{"formula": "tetragonal Sc₅Al₃N₈", "sg": "P-4", "case": "substitutional carbon on the nitrogen site (next to 2 Al and 2 Sc), site fraction 1/16", "xc": "DFT (PBEsol)", "substitution energy E_sub [eV]": 4.5}
{"formula": "monoclinic Al₂Ge₂O₇", "sg": "P2₁/m", "case": "substitutional indium on the germanium site (site 1 of 2), site fraction 1/8", "xc": "hybrid DFT (HSE06)", "substitution energy E_sub [eV]": 3.0}
{"formula": "rhombohedral Cd₃ZnSe₃Te", "sg": "R3m", "case": "substitutional arsenic on the tellurium site, site fraction 1/4", "xc": "WC", "remark": "doubtful: it includes the strain energy of another functional's geometry", "substitution energy E_sub [eV]": 1.4}
{"formula": "trigonal Fr₃HCl₂", "sg": "P-3m1", "case": "substitutional cesium on the francium site (next to 3 Cl and 3 H), site fraction 1/12", "xc": "DFT (PBEsol)", "substitution energy E_sub [eV]": -0.2}
{"formula": "monoclinic La₂CuSi₂", "sg": "C2/m", "case": "substitutional antimony on the silicon site (3-fold site), site fraction 1/12", "xc": "r2SCAN+SOC", "remark": "doubtful: it includes the strain energy of another functional's geometry", "substitution energy E_sub [eV]": -0.3}
{"formula": "tetragonal PbSe₂", "sg": "I4/mcm", "case": "substitutional erbium on the lead site, site fraction 1/8", "xc": "PET-OMat-S (machine-learned potential)", "substitution energy E_sub [eV]": -2.9}
{"formula": "hexagonal RuI₃", "sg": "P6₃/mcm", "case": "substitutional cobalt on the ruthenium site, site fraction 1/6", "xc": "r2SCAN+rVV10", "remark": "doubtful: the cells may be in different spin or electronic states, so their differences needn't come from the stated change", "substitution energy E_sub [eV]": -0.2}
{"formula": "Sc2PBi", "sg": "P63/mmc", "case": "Sn substituting for Bi, 1 in 8", "xc": "r2SCAN+rVV10", "substitution energy E_sub [eV]": 0.5}
{"formula": "stannite Cu2CdSnSe4", "sg": "I-42m", "case": "Ni substituting for Cu, 1 in 8", "xc": "DFT (r2SCAN)", "substitution energy E_sub [eV]": 0.6}
{"formula": "trigonal AgCu₃Al₆", "sg": "P3m1", "case": "substitutional zinc on the copper site (site 1 of 3), site fraction 1/12", "xc": "vdW-DF-C09", "remark": "doubtful: it includes the strain energy of another functional's geometry", "substitution energy E_sub [eV]": 0.9}
{"formula": "monoclinic Cd₃Hg₂S₃Se₂", "sg": "C2", "case": "substitutional thallium on the mercury site, site fraction 1/6", "xc": "DFT (PBEsol)", "substitution energy E_sub [eV]": 0.4}
{"formula": "monoclinic InGaSSe", "sg": "C2/m", "case": "substitutional arsenic on the sulfur site, site fraction 1/6", "xc": "PET-OMat-S+D3(BJ) (machine-learned potential)", "substitution energy E_sub [eV]": 1.6}
{"formula": "HgZn2O3", "sg": "Fdd2", "case": "Ga substituting for Zn (site 1 of 3), 1 in 8", "xc": "DFT (r2SCAN)", "substitution energy E_sub [eV]": -1.2}
{"formula": "MgCu2Zn4", "sg": "I4/mmm", "case": "In substituting for Mg, 1 in 4", "xc": "PET-OMat-S (machine-learned potential)", "substitution energy E_sub [eV]": 0.8}
{"formula": "RhPd3", "sg": "I4/mmm", "case": "Co substituting for Pd (site 1 of 2), 1 in 24", "xc": "hybrid DFT (HSE06)", "remark": "doubtful: it includes the strain energy of another functional's geometry", "substitution energy E_sub [eV]": -1.0}
{"formula": "hexagonal KV₃Sb₅", "sg": "P6/mmm", "case": "substitutional indium on the antimony site (3-fold site), site fraction 1/15", "xc": "hybrid DFT (HSE06)", "remark": "doubtful: it includes the strain energy of another functional's geometry", "substitution energy E_sub [eV]": 0.4}
{"formula": "rhombohedral CuInSi₂O₆", "sg": "R3", "case": "substitutional silver on the copper site, site fraction 1/4", "xc": "DFT (PBEsol)", "substitution energy E_sub [eV]": 0.7}
{"formula": "monoclinic Ga₄Al₃N₃P₄", "sg": "Cm", "case": "substitutional sulfur on the nitrogen site (next to 4 Al), site fraction 1/9", "xc": "DFT (PBEsol)", "substitution energy E_sub [eV]": -0.2}
{"formula": "Au4In3Sb", "sg": "I4/mmm", "case": "Al substituting for In (site 1 of 2), 1 in 12", "xc": "hybrid DFT (HSE06)", "remark": "doubtful: it includes the strain energy of another functional's geometry", "substitution energy E_sub [eV]": 0.0}
{"formula": "hexagonal-diamond Ge", "sg": "P63/mmc", "case": "N substituting for Ge, 1 in 48", "xc": "DFT (LDA)", "remark": "doubtful", "substitution energy E_sub [eV]": 1.4}
{"formula": "NiAs-type TiSe", "case": "substitutional iridium on the titanium site, site fraction 1/18", "xc": "DFT (PBEsol)", "substitution energy E_sub [eV]": 3.6}
{"formula": "tetragonal Ge₃Si₅", "sg": "P-4m2", "case": "substitutional tin on the silicon site (next to 2 Ge and 2 Si), site fraction 1/20", "xc": "r2SCAN+SOC", "substitution energy E_sub [eV]": 0.5}
{"formula": "L10 VIr", "sg": "P4/mmm", "case": "Ru substituting for V, 1 in 16", "xc": "DFT (PBEsol)", "substitution energy E_sub [eV]": 0.4}
{"formula": "orthorhombic TiHfCN", "sg": "Pmm2", "case": "substitutional bismuth on the titanium site (next to 2 C and 4 N), site fraction 1/8", "xc": "DFT (r2SCAN)", "substitution energy E_sub [eV]": 7.4}